DFT results

HSE06, of the electrons alone, at long wavelengths predicts that Li3LaTi2Nb2O12 (R3) has a refr. index of 2.247 and a double refraction of 0.038.